At the DFT (r2SCAN) level, tin substituted for molybdenum at the (112)[1-10] symmetrical tilt grain boundary in C11b-structured MoSi2 (most stable solute configuration, Γ = 1/0.82 atoms/nm²) shows a smallest Sn-Si spacing around the Sn solute of 2.68 angstrom, a smallest Sn-Mo spacing around the Sn solute of 3.38 angstrom and a volume of the Voronoi polyhedron around the Sn solute of 18.1 Å^3.